Calculated properties

With HSE06@PBE, we obtain for monoclinic Sn2PtS6 (C2/m) a calculated smallest direct gap of 2.293 eV.
With PBEsol, we obtain for tetragonal ordered GaP0.5Sb0.5 (110) (I-42d) (4.1 Å thick) a calculated smallest direct gap of 1.566 eV.
With HSEsol, we obtain for monoclinic PbCd2ZnSe4 (010) (Cm) (8.5 Å thick) a calculated smallest direct gap of 2.094 eV.
With HSE06, we obtain for orthorhombic ordered In0.5Ga0.5Sb (010) (Pmn21) (18.0 Å thick) a calculated smallest direct gap of 0.831 eV. Experiment gives bulk In0.5Ga0.5Sb (alloy, F-43m) a band gap of 0.43 eV.
With HISS+SOC, we obtain for hexagonal potassium bismuthide (0001) (P63/mmc) (16.3 Å thick) a calculated smallest direct gap of 0.284 eV.
Calculations on orthorhombic Ag2SnTe3 (Cmc21) with HISS yield a calculated smallest direct gap of 0.963 eV and a hole mass (harmonic mean over directions) of 0.574 m_e.
With HSE06, we obtain for rhombohedral NaAgF2 (010) (R-3m) (9.8 Å thick) a calculated smallest direct gap of 3.605 eV.
With HSE06, we obtain for cubic NaCaP (F-43m) a calculated smallest direct gap of 2.771 eV.
Calculations on monoclinic yttrium zirconate (010) (C2/m) (14.1 Å thick) with PBEsol yield a calculated smallest direct gap of 3.870 eV.
With HSE06, we obtain for tetragonal CaBi2F8 (101) (I4/mmm) (10.0 Å thick) a calculated smallest direct gap of 5.909 eV.
With HISS, we obtain for monoclinic ordered Hg0.2Zn0.8S0.6Te0.4 (010) (Cm) (4.1 Å thick) a calculated smallest direct gap of 3.508 eV.
With vdW-DF2, we obtain for a two-dimensional structure of rhombohedral Pt3NiO8 (R-3m) (1-layer slab) a calculated smallest direct gap of 0.932 eV.
With HISS, we obtain for rhombohedral KScSe2 (11-20) (R-3m) (7.9 Å thick) a calculated smallest direct gap of 3.198 eV.
With HISS, we obtain for hexagonal ordered In1.5Al0.5O3 (P-6m2) a calculated smallest direct gap of 4.231 eV.
Calculations on trigonal In2GaPSb2 (11-20) (P3m1) (4.4 Å thick) with TASK yield a calculated smallest direct gap of 2.216 eV.
With HISS, we obtain for a (110) slab of ordered InP0.5Sb0.5 (thickness of about 9 Å, with substitution of the outermost P by N) a calculated smallest direct gap of 1.349 eV.